* ilmenite CdSnO3 (R-3): DFT-LDA (remark: without LO-TO splitting) top optical phonon 612 cm⁻¹
* cubic Ba3AsCl3 (No. 221): PET-OMAD-S (machine-learned potential) (remark: without LO-TO splitting) top optical phonon 131 cm⁻¹
* orthorhombic CsKAu2F8 (No. 44): PET-MAD-S 1.6 (machine-learned potential) (remark: without LO-TO splitting) top optical phonon 588 cm⁻¹
* hexagonal RuB (No. 194): DFT (PBEsol) (remark: without LO-TO splitting) top optical phonon 756 cm⁻¹